At the PBEsol level, In2GaAlSb4 (space group R3m) (+3% biaxial strain in the (0001) plane) shows a volume of 33.1 Å³/atom.